compound  system  method  remark  decadic logarithm of the uptake rate ratio r(Ru(0001))/r(Si3N4) at 150 °C  decadic logarithm of the uptake rate ratio r(Ru(0001))/r(Si3N4) at 250 °C  decadic logarithm of the uptake rate ratio r(Ru(0001))/r(Si3N4) at 350 °C
bare Ru(0001) versus amorphous Si3N4 with 4.3 NH2 and 4.3 NH per nm²  initial uptake of bis(ethylcyclopentadienyl)ruthenium after the inhibitor N,N-dimethylaniline (100 Pa; a full layer wherever it stays), precursor at 10 Pa  transition-state theory on optB88-vdW//r2SCAN+rVV10 (no better than guessing on published processes)  r2SCAN+rVV10 missed its lab check on sticking probabilities; first steps on ideal surfaces, not a film's selectivity; one patch of a glass that a learned potential made; the slab has a lower form; this approach missed its lab check on selectivity; uptake on Ru(0001) is rough; uptake on Si3N4 is rough  8.1  6.5  5.5